DFT results

formula  symmetry  case  method  remark  result
monoclinic CaSb₂ (calcium antimonide)  #11  after r2SCAN structural relaxation, unit cell with b < a < c  r²SCAN+SOC  without dispersion, so weakly bound layers or chains may lie too far apart  ratio λ/⟨σ⟩ of mean free path to direction-averaged conductivity (constant λ) 71.8 ×10⁻¹⁶ Ω m²
orthorhombic Re₂P (rhenium phosphide)  #62  after r2SCAN structural relaxation, unit cell with b < a < c  r²SCAN  -  product of bulk resistivity and electron mean free path for current along a, with constant mean free path 16.6 ×10⁻¹⁶ Ω m²; ρλ along the b axis at constant λ 12.5 ×10⁻¹⁶ Ω m²; resistivity–mean free path product for transport along c, constant-λ approximation 11.1 ×10⁻¹⁶ Ω m²; ratio λ/⟨σ⟩ of mean free path to direction-averaged conductivity (constant λ) 13.0 ×10⁻¹⁶ Ω m²
B33 ZrNi  -  r2SCAN-relaxed structure, a < c < b  r²SCAN  the lattice has imaginary phonons at 295 K in one or more functionals  product of bulk resistivity and electron mean free path for current along a, with constant mean free path 12.3 ×10⁻¹⁶ Ω m²; ρλ along the b axis at constant λ 17.4 ×10⁻¹⁶ Ω m²; resistivity–mean free path product for transport along c, constant-λ approximation 20.0 ×10⁻¹⁶ Ω m²; ratio λ/⟨σ⟩ of mean free path to direction-averaged conductivity (constant λ) 15.9 ×10⁻¹⁶ Ω m²
cubic Mg-Cu compound MgCu₂  #227  crystal structure from r2SCAN  LAK  -  ρ₀λ product (constant mean free path approximation) 7.81 ×10⁻¹⁶ Ω m²
orthorhombic Sr₃Rh₈B₆ (strontium rhodium boride)  #69  r2SCAN-relaxed structure, a < b < c  r²SCAN  -  product of bulk resistivity and electron mean free path for current along a, with constant mean free path 20.9 ×10⁻¹⁶ Ω m²; ρλ along the b axis at constant λ 23.9 ×10⁻¹⁶ Ω m²; resistivity–mean free path product for transport along c, constant-λ approximation 21.4 ×10⁻¹⁶ Ω m²; ratio λ/⟨σ⟩ of mean free path to direction-averaged conductivity (constant λ) 22.0 ×10⁻¹⁶ Ω m²
CaTl3  Pm-3m  r2SCAN structure  r²SCAN+SOC  -  ρ₀λ product (constant mean free path approximation) 15.9 ×10⁻¹⁶ Ω m²
cubic Laves phase LuIr₂  -  crystal structure from r2SCAN  r²SCAN  -  ρ₀λ product (constant mean free path approximation) 21.7 ×10⁻¹⁶ Ω m²
ThCr2Si2-type ScCo₂Si₂  -  -  r²SCAN  not checked against measurements  product of bulk resistivity and electron mean free path for current along a, with constant mean free path 17.8 ×10⁻¹⁶ Ω m²; resistivity–mean free path product for transport along c, constant-λ approximation 10.5 ×10⁻¹⁶ Ω m²; (ρ₀λ)_avg, average over transport directions, constant mean free path 14.4 ×10⁻¹⁶ Ω m²